DFT results

DFT-PBE gives CoPtMnNi in P4mm, No. 99 a magnetic moment of 1.27 μB per atom.

DFT (r2SCAN) predicts that Cs3Mg2NiF9 in P63/mmc, No. 194 has a magnetic moment of 0.13 μB per atom.

LDA (VWN) predicts that NbFe6Pb6 in P6/mmm, No. 191 has a magnetic moment of 1.11 μB per atom.

DFT (LDA) predicts that Ni2ZrTiO6 in R3, No. 146 has a magnetic moment of 0.40 μB per atom.

DFT-PBE predicts that cubic KCoF3 has a magnetic moment of 0.00 μB per atom.

SCAN predicts that Fe3Co2Ni in P4/mmm has a magnetic moment of 2.23 μB per atom.

AM05 predicts that VAlO3 in R32, No. 155 has a magnetic moment of 0.40 μB per atom.

PBE0 predicts that CoGeO3 in C2/c, No. 15 (spins ferromagnetic) has a magnetic moment of 0.60 μB per atom.

DFT-PBE predicts that Mn4Al13Si4 in F-43m has a magnetic moment of 0.07 μB per atom.

SCAN predicts that Fe6PtNi in P4/mmm, No. 123 (-1.5% uniaxial strain along [110]) has a magnetic moment of 2.26 μB per atom.

PBE+U gives NiCrAlO4 in Imma, No. 74 a magnetic moment of 0.00 μB per atom.

DFT-PBE gives half-Heusler VNiAs in F-43m a magnetic moment of 0.65 μB per atom.

DFT (r2SCAN) gives La3Fe5SnO14 in P321, No. 150 a magnetic moment of 0.22 μB per atom.

DFT (r2SCAN) predicts that Cs2MnS2 in Ibam, No. 72 has a magnetic moment of 1.00 μB per atom.

TPSS gives TiVO4 in P21/c, No. 14 (-1.5% biaxial strain in the (001) plane, other dimensions held) a magnetic moment of 0.17 μB per atom.

PBE+U gives GdAg3Al7 in R-3c a magnetic moment of 0.65 μB per atom.

MS2 predicts that a sheet of VS2 has a magnetic moment of 0.32 μB per atom.

DFT-PBEsol gives CoNi3B2 in Fmm2 a magnetic moment of 0.14 μB per atom.

DFT (LDA) predicts that BaSrRu2O6 in Fm-3m, No. 225 (-1% biaxial strain in the (111) plane) has a magnetic moment of 0.20 μB per atom.

DFT-PBEsol predicts that TiWNb2Co8 in P3m1, No. 156 (remark: doubtful) has a magnetic moment of 0.13 μB per atom.

PBE+U gives EuNiSb in Pnma, No. 62 a magnetic moment of 2.34 μB per atom.

DFT (LDA) gives TiNbCrN3 in P-3m1, No. 164 (P-3m1 order with 33% unlike pairs) a magnetic moment of 0.29 μB per atom.

DFT-PBE predicts that EuFe2PAs in I4mm, No. 107 has a magnetic moment of 1.36 μB per atom.

hybrid DFT (HSE06) gives a sheet of VSe2 (+1.5% biaxial strain in its plane) (remark: not the ground state) a magnetic moment of 0.35 μB per atom.